DFT results

Crystal & Space group & Case & Theory & Remark & Result \\
\hline
amorphous phase of InGaZnO$_4$ (270 K/ps quench) & - & O atom (bonded to 1 In, 1 Ga and 1 Zn; 2.79 Å from the defect) at an O vacancy holding one H (charge -1; as H on metal; the missing O was bonded to 2 In and 1 Ga; nearest metals Zn at 1.5 Å, In at 1.9 Å, Zn at 2.1 Å, Zn at 2.6 Å and Ga at 3.0 Å) & HSE06 on r2SCAN geometries & such values missed their lab check; a learned potential made the glass; metals trap two of the electrons, and in HSE06 such forms are almost never as stable as charge +1; includes a lasting rearrangement of the glass & quadrupole coupling C_Q of ¹⁷O 6.37 MHz \\
the reaction SiHF3* → SiF3* + H* on Mo(110) & - & - & RPBE//rev-vdW-DF2 & it probably has a faster way to split; no saddle, as the path falls straight to the products; the reactant is unbound in this method, so this means little; the top lies below the separated reactants or products & energy of the proposed path's top above the adsorbed reactant -0.03 eV \\
bis(N,N'-diisopropylacetamidinato)iron adsorbed on hydroxylated α-Al2O3(0001), with 15.3 bridging OH per nm² & - & not dissociated, surface concentration 0.73E14 cm-2 & r2SCAN+rVV10 & - & deformation energy of the surface 0.03 eV; deformation energy of the adsorbate 0.09 eV; interaction energy of the deformed adsorbate and surface -1.33 eV; nonlocal dispersion term of the adsorption energy -0.88 eV \\
cobalt impurity at the Σ5 (310)[001] symmetric tilt boundary in fcc copper & - & occupying Cu lattice sites, 2.47 solutes per nm² & DFT-PBEsol & - & magnetic moment of the Co solute 1.64 μB \\
isolated TiO$_2$(110) slab of 2 cation planes built from the α-PbO$_2$-like Pbcn phase & - & indexing cell: 4.5 × 5.5 × 4.9 Å, adsorbates: none & r2SCAN+rVV10 & not checked against measurements & surface energy (mean of both faces) 1.23 J/m²; magnitude of the difference between its faces' vacuum levels 0.00 eV \\
monoclinic ZrO$_2$ & #14 & H$_{\mathrm{i}}$–O$_{\mathrm{i}}$ complex, charge state +1, 3-fold coordinated O site, C1 symmetry & PBEsol at r2SCAN's lattice & - & bond length H-O (at the defect) 0.993 Å; distance H···O (to the nearest acceptor that the defect's H faces) 1.849 Å; bond length O-O (at the defect) 1.478 Å \\
product complex of the gas-phase reaction Hf(CH3O)3Cp + HOSiH2OSiH2OH → Hf(OSiH2OSiH2OH)(CH3O)2Cp + CH3OH & - & singlet; second reactant: a molecular model of a pair of neighbouring silanols; surface modeled: silica & ωB97X-D3(BJ) & - & entropy at 298 K and 1 bar relative to the separated reactants -250.9 J/(mol K); Hf-O distance (additional bond between the two reactants) 2.42 Å; Hf-O Mayer bond order (additional bond between the two reactants) 0.38; total Hirshfeld charge on the first reactant's atoms 0.12 e \\
Si(100)-p(2×2) (clean, buckled dimers) & - & surface Si atom (bonded to 3 Si, and to C of the adsorbate; 0.2 Å below the adsorbate-free surface's top heavy atom) beside reacted AlMeCl2 (split into AlCl2 (on Si) and CH3 (on Si)), adsorbed at an areal density of 0.85/nm² & HSE06 ΔSCF on r2SCAN+rVV10 geometries & its lab check passed, but had no case like this; other products may be lower & core-level Si 2p3/2 binding energy (from the vacuum level of the adsorbate-free surface, calibrated to one measured line) 104.52 eV; core-level Si 2p3/2 binding-energy shift (relative to the substrate's own line) 0.23 eV \\
H loss from cyclo[C(CHCH$_2$)CHCHCHCH]* to the surface, giving cyclo[C(CHCH)CHCHCHCH]* + H*, on Ru(0001) & - & - & harmonic transition-state theory on optB88-vdW//rev-vdW-DF2 & the same calculation in rev-vdW-DF2 missed its lab check on barriers & log10 of the forward rate constant in s⁻¹ (200 °C) 9.0; log10 of the forward rate constant in s⁻¹ (300 °C) 9.7; log10 of the forward rate constant in s⁻¹ (400 °C) 10.2; log10 of the backward rate constant in s⁻¹ (300 °C, per site at unit coverages) 7.8 \\
gas-phase oxidative addition of Si2H6 to PtCl2(CO) to form Pt(SiH3)2Cl2(CO) & - & - & ωB97X-D3(BJ) & - & activation entropy at 298 K and 1 bar (from separated reactants, singlet path) -170.9 J/(mol K); zero-point contribution to the activation enthalpy (from separated reactants, singlet path) 3.9 kJ/mol \\
low-cristobalite SiO$_2$ (101) facet terminated by single silanols at 4.9/nm² & - & surface O atom (bonded to H and Si, and to Hf of the adsorbate; level with the adsorbate-free surface's top heavy atom) beside the adsorbed product of the step O-Hf(NEtMe)3* + H2Se → O-Hf(NEtMe)2(SeH)* + HNEtMe (earlier: Hf(NEtMe)4 binds at O-H and loses NEtMe as HNEtMe), adsorbed at an areal density of 0.61/nm² & r2SCAN ΔSCF on r2SCAN+rVV10 geometries & its lab check passed, but had no case like this; the product may have lower forms & core-level O 1s binding energy (from the vacuum level of the adsorbate-free surface, calibrated to one measured line) 538.92 eV; core-level O 1s binding-energy shift (relative to the substrate's own line) 0.95 eV; initial-state part of the O 1s shift (relative to the substrate's own line) 0.87 eV; final-state (screening) part of the O 1s shift (relative to the substrate's own line) 0.08 eV \\
Pca21-phase ZrO$_2$ with germanium on 6.25% of its cation sites and charge-uncompensated vacancies on 1.56% of its O sites & - & relaxed lattice parameters and positions (zero stress), one Zr$_{30}$Ge$_2$O$_{63}$ SQS, no configurational averaging & DFT-r2SCAN & not checked against measurements & mean static permittivity (at fixed strain) 26.7; mean optical permittivity 5.03; static permittivity along the long axis a (at fixed strain) 22.5; static permittivity along b (at fixed strain) 28.0; static permittivity along the polar axis c (at fixed strain) 29.6 \\
one Hf atom on suspended single-layer 1T-SnS$_2$ with a closest-spaced pair of V_S, one per face & - & - & rev-vdW-DF2 on r2SCAN+rVV10 geometries & not checked against measurements; a trap on the path costs more to leave & barrier to pass through the sheet from where it lands 1.40 eV \\
gas-phase dissociative ionization e⁻ + AlMe3(py) → AlMe2(py)⁺ + CH3 + 2 e⁻ & - & py: pyridine & ωB97M-V//ωB97X-D3(BJ) & not checked against measurements & thermochemical threshold energy at 0 K 8.03 eV \\
AuGa2 & Fm-3m & - & DFT-PBEsol & not checked against measurements & product ρλ of resistivity and mean free path (constant mean free path) 10.2 ×10⁻¹⁶ Ω m² \\
polar orthorhombic (Pca21) Hf$_{0.5}$Zr$_{0.5}$O$_2$ with Cr on 12.5% of the cation sites and compensating vacancies on 3.12% of the O sites & - & mechanically free, single Hf$_{14}$Zr$_{14}$Cr$_4$O$_{62}$ SQS, monodomain, long axis as 1, polarization as 3, sign of P taken from the fluorite reference & DFT-r2SCAN & not checked against measurements & elastic constant C11 292 GPa; elastic constant C22 367 GPa; elastic constant C33 342 GPa; elastic constant C23 117 GPa; elastic constant C13 79 GPa; elastic constant C12 120 GPa \\
Zr4Al3 & P6/mmm & averaged over orientations, single crystal with fully diffuse surfaces & r2SCAN + a Boltzmann size-effect model & not checked against measurements; its bulk resistivity comes from a calculation that missed its lab check & square-wire resistivity at 295 K (5 nm wide) 63.8 μΩ cm; square-wire resistivity at 295 K (10 nm wide) 43.9 μΩ cm; square-wire resistivity at 295 K (20 nm wide) 33.9 μΩ cm; square-wire resistivity at 295 K (50 nm wide) 28.2 μΩ cm \\
gas-phase ligand exchange MoH2Cp2 + AlCl3 → MoH2CpCl + AlCpCl2 & - & - & PBE0-D3(BJ)//ωB97X-D3(BJ) & not checked against measurements & reaction enthalpy at 298 K 173.4 kJ/mol \\
a free-standing (110) film of 8 cation layers cut from polar orthorhombic (Pca21) HfO2 & - & polar axis c, with 4 H2O taken up on each face per 36 Å² cell & r2SCAN+rVV10 & not checked against measurements & effective coordination number in cation layer 1 (counted from the surface, mean of both faces) 6.8; effective coordination number in cation layer 2 (counted from the surface, mean of both faces) 6.6; effective coordination number in cation layer 3 (counted from the surface, mean of both faces) 6.8; effective coordination number in cation layer 4 (counted from the surface, mean of both faces) 6.8 \\
A15 Mo$_3$Al & #223 & r2SCAN-optimized geometry & r2SCAN + Boltzmann transport with a constant mean free path & this method missed its lab check; the mean Hall coefficient's sign depends on the scattering that is assumed & ordinary weak-field Hall coefficient at 295 K (negative if electron-like) -1.80 ×10⁻¹⁰ m³/C \\
selenium-doped P6₃mc GaN with 2.08% substitution on the nitrogen sublattice (9.2×10²⁰ dopant atoms/cm³) & - & periodically doped with neutral impurities, r2SCAN cell parameters from before doping, excluding SOC & LAK on r2SCAN geometries & the same calculation in HSE06 missed its lab check & theoretical change in the band gap on doping (between the host-like band edges) -0.003 eV \\
a-InGaZnO (In:Ga:Zn = 1:3:2) & - & Ga atom (neighbours O at 1.79, 1.84, 1.86 and 1.87 Å; nearest metal Ga at 2.90 Å), pristine, quenched model 2 & HSE06 ΔSCF on r2SCAN geometries & not checked against measurements; a learned potential made the glass & core-level Ga 2p binding-energy shift (relative to its element's mean in the defect-free film) 0.34 eV \\
gaseous NbO(OH)2⁻ & - & singlet, anion of: dihydroxooxoniobium & PBE0-D3(BJ)//ωB97X-D3(BJ) & - & electronic energy of the triplet relative to the singlet 0.28 eV \\
Nb & #229 & (001) surface orientation, [100] transport direction, no grain boundaries, purely diffuse surface scattering & r2SCAN + a Boltzmann size-effect model & the phonons aren't converged & thin-film resistivity at 295 K (5 nm thick) 24.2 μΩ cm; thin-film resistivity at 295 K (10 nm thick) 21.8 μΩ cm; thin-film resistivity at 295 K (20 nm thick) 20.6 μΩ cm \\